Calculated properties

[GGA-PBEsol] anti-rutile Ti2N (110) surface, d_slab = 3.5 Å: work function = 3.77 eV
[vdW-DF-cx] CoPt4, thin film exposing the (10-11) face, approximately 7 Å thick, {733} in cubic notation, with nickel replacing the outermost platinum: work function = 5.05 eV
[GGA-PBEsol] monoclinic Li3OsO4 (010) surface (No. 12), d_slab = 4.3 Å (remark: not the ground state): work function = 4.39 eV
[HISS] MgMnRhPt, thin film exposing the (110) face, ca. 9 Å thick: work function = 4.21 eV
[r2SCAN+SOC] orthorhombic CaMg2Rh (010) surface (No. 62), d_slab = 3.9 Å: work function = 3.24 eV
[GGA-PBEsol] ZrNiSi (Imm2), (100) surface, 5.9 Å film: work function = 4.23 eV
[vdW-DF2] Y4PtIn3, thin film exposing the (110) face, with a thickness of about 10 Å, orientation given in the ordered crystal's own axes: work function = 3.81 eV
[GGA-PBEsol] tetragonal YIrPtSi2 (100) surface (No. 129), d_slab = 4.1 Å: work function = 4.48 eV
[LDA] V3Cr5 (P4/mmm), (110) surface, 4.0 Å film: work function = 4.65 eV
[HSE12s] orthorhombic Au3Cu (100) surface (No. 59), d_slab = 11.6 Å: work function = 5.00 eV
[GGA-PBEsol] rhombohedral Nb7Ir6 (10-11) surface (No. 166), d_slab = 8.9 Å: work function = 4.51 eV
[MS1] monoclinic HfTa2SnSe8 (No. 10), two-dimensional structure, number of layers: 2: work function = 5.24 eV
[LDA] monoclinic SbSe (No. 12), two-dimensional structure, 1-layer (remark: doubtful): work function = 4.77 eV
[r2SCAN+SOC] rhombohedral PtPdAgB (11-20) surface (No. 160), d_slab = 6.1 Å: work function = 4.79 eV
[GGA-PBEsol] Ca2LaCu (P4mm), (110) surface, 10.2 Å film: work function = 2.87 eV
[LDA] orthorhombic TiRuSi (100) surface (No. 62), d_slab = 12.1 Å: work function = 4.78 eV
[r²SCAN] monoclinic Zr2TiMoSe8 (No. 12), two-dimensional structure, 1-layer: work function = 5.38 eV
[HSEsol] cubic Cs2BiF6 (111) surface (No. 225), d_slab = 16.1 Å: work function = 5.92 eV
[r2SCAN+SOC] IrRh2 (I41/amd), (001) surface, 5.7 Å film: work function = 5.19 eV
[LDA] tetragonal Mg2Sc2Zr (001) surface (No. 139), d_slab = 11.0 Å: work function = 3.22 eV
[HSE] hexagonal TiAgIn (11-20) surface (No. 194), d_slab = 9.3 Å: work function = 4.49 eV
[HSE] rhombohedral Hf2AsP (10-10) surface (No. 166), d_slab = 5.3 Å: work function = 4.10 eV
[r²SCAN] NbW8, thin film exposing the (100) face, thickness ~10 Å, Mo replacing the outermost W atoms: work function = 4.03 eV
[LDA] orthorhombic TiAl5 (100) surface (No. 65), d_slab = 7.9 Å: work function = 4.52 eV